Computed values

crystal	symmetry	case	functional	remark	result
BaReO4	Cmcm, No. 63	-	r2SCAN meta-GGA	-	mean atomic volume 14.7 Å^3/atom
LiCu4Mg9BeGa5Te20	I-4, No. 82	-	r²SCAN+rVV10	-	mean atomic volume 29.7 Å^3/atom
Fe7Au2Al(0 0 1) slab	Pmma, No. 51	sites: 1	RPA, on RPBE's structures	-	RPA adsorption energy of F 0.85 eV
CrO(PO4)	P4/n, No. 85	(0 0 1) facet	r2SCAN meta-GGA	-	ionization potential (IP) 7.65 eV
Ni4Cu4Al	I4/mmm	-	r2SCAN meta-GGA	-	crystallographic density D_x 8.57 g/cm3; formation energy with respect to competing phases 69 meV per atom; atomization energy per atom 4.32 eV atom⁻¹; density of states at the Fermi level 0.54 per eV per atom
Hf2Ta2C3As	P63/mmc	-	DFT (PBEsol)	-	G 154 GPa; tensile modulus 382 GPa
BaPtAu4	P6/mmm, No. 191	-	r2SCAN meta-GGA	-	formation energy from the elements -0.50 eV atom⁻¹
LiTaO2	R3m, No. 160	-	r2SCAN meta-GGA	-	crystallographic density D_x 9.25 g/cm3; atomization energy per atom 6.32 eV atom⁻¹
BaSrRhPdB2N2	P-4m2	-	r2SCAN meta-GGA	-	mean atomic volume 15.3 Å^3/atom
Sn3SiO5	P2_1, No. 4	-	G0W0 with spin-orbit coupling	-	theoretical E_g 2.92 eV
Ca2CuSi3	P6/mmm	(10-11) surface	r2SCAN meta-GGA	-	γ_surf 1.23 J/m²
K2Ti7O7	P3, No. 143	-	a learned potential, on a structure that the potential relaxed and DFT didn't	-	volume after relaxation with a machine-learning interatomic potential instead of DFT 14.71 Å^3/atom; MLIP formation energy (MLIP-relaxed structure, no DFT relaxation) -2.315 eV atom⁻¹; energy relative to competing phases from a machine-learning potential, on a geometry optimized with the potential but not with DFT 100 meV per atom
Lu2Ni2O7(1 1 1) slab	Fd-3m, No. 227	spin-paired calculation	r2SCAN meta-GGA	may be polar	γ_surf 1.54 J/m²
Mg2Ge3As2Te	P-4m2	-	r²SCAN+rVV10	-	incompressibility 55 GPa
KNaZnB2O5	P-1, No. 2	-	r2SCAN meta-GGA	-	formation energy from the elements -2.27 eV atom⁻¹
Y7Rh2Te2	Imm2	-	r2SCAN meta-GGA	-	incompressibility 65 GPa